Task: estimate the transition-state theory on HSE06-D3(BJ)//r2SCAN+rVV10 result for tetrakis(dimethylamido)hafnium adsorbed on a full inhibitor layer of trimethoxy(propyl)silane (bound by Si(nPr)(OMe)3 + H* → SiC5H13O2* + CH4O; 2.8 per nm²), less one molecule per cell, on a-SiO2 slab with 4.1 surface OH per nm² (1.45 nm² supercell) (remark: not checked against measurements; one patch of a glass that a learned potential made; the slab has a lower form; with estimated vibrations).
Answer: Ea(molecular desorption, 250 °C) in the Arrhenius rate law 0.76 eV, log10(k_des/s⁻¹) for molecular desorption at 150 °C 10.0, log10(k_des/s⁻¹) for molecular desorption at 250 °C 11.8 and log10(k_des/s⁻¹) for molecular desorption at 350 °C 12.9